Calculated properties

r2SCAN gives Sb dopant on the Si lattice site at the positive (interstitial) Frank partial in Si (elemental silicon) in Fd3̄m, #227 (Burgers vector 1/3⟨111⟩, line along ⟨110⟩, fault plane (111), core structure: 5/7 ring, with every atom fourfold, one defect per 15.4 Å of line) (remark: this method missed its lab check) a dislocation binding energy of the defect with charge +1, positive if attractive of 0.50 eV.

r2SCAN predicts that a vacant C site at the C-core 30° Shockley partial on the (0001) plane of SiC (carborundum) in P6₃mc, #186 (4H polytype, Burgers vector 1/3⟨1-100⟩, line along ⟨11-20⟩, glide plane (0001), core structure: glide set, with its core atoms paired along the line, one defect per 12.3 Å of line) (remark: this method missed its lab check in Si) has a dislocation binding energy for a Fermi level 0.44 eV above the valence band maximum, positive if attractive of 2.43 eV and a dislocation binding energy for a Fermi level 1.85 eV above the valence band maximum, positive if attractive of 3.76 eV.

HSE06 on r2SCAN geometries gives iron on the gallium sublattice at the As-core 30° Shockley partial dislocation in GaAs (gallium monoarsenide) in F4̄3m, #216 (Burgers vector 1/6⟨112⟩, line along ⟨110⟩, glide plane (111), core structure: glide set, with its core atoms paired along the line, one defect per 16.0 Å of line) (remark: the same calculation in r2SCAN missed its lab check in Si) a dislocation binding energy of the defect with charge 0, positive if attractive of 0.34 eV.

RPBE on PBEsol geometries predicts that Mo-site Au impurity at the screw dislocation (b = 1/2⟨111⟩) in Mo (molybdenum) in Im3̄m, #229 (Burgers vector 1/2⟨111⟩, line along ⟨111⟩, one defect per 8.1 Å of line) (remark: the same calculation in r2SCAN missed its lab check in other metals) has a dislocation binding energy E_b (E_b > 0 means attraction) of 1.02 eV.

HSE06 on r2SCAN geometries predicts that interstitial Ge at the 90° Shockley partial in Ge in Fd-3m (Burgers vector 1/6⟨112⟩, line along ⟨110⟩, glide plane (111), core structure: glide set, with the double-period reconstruction, one defect per 16.1 Å of line) (remark: the same calculation in r2SCAN missed its lab check in Si; an electronic state is unsure) has a dislocation binding energy of the defect with charge 0, positive if attractive of 2.06 eV.

HSE06 on r2SCAN geometries gives interstitial H at the threading edge (a-type) dislocation in GaN in P63mc (Burgers vector 1/3⟨11-20⟩, line along [0001], glide plane (1-100), core structure: 5/7 ring, one defect per 10.4 Å of line) (remark: the same calculation in r2SCAN missed its lab check in Si) a binding energy to the dislocation, positive if they attract, Fermi level 51% of the way up the gap, charge 0 at the core and +1 in the bulk of 2.45 eV, a dislocation binding energy of the defect with charge +1, positive if attractive of 2.41 eV and a dislocation binding energy of the defect with charge -1, positive if attractive of 4.36 eV.